{"formula": "rutile TiO2", "sg": "No. 136", "case": "complex of aluminum replacing titanium and an oxygen-site vacancy (Al(Ti)–V(O)), charge 0, spin 1/2, about C1 symmetry, nucleus: Ti with 6 O at 1.91 to 2.01 Å, 3.54 Å from the atom with the most spin", "xc": "PBEsol on HSE06 geometries", "remark": "not checked against measurements", "quadrupole coupling eQVzz/h of ⁴⁷Ti [MHz]": 12.2}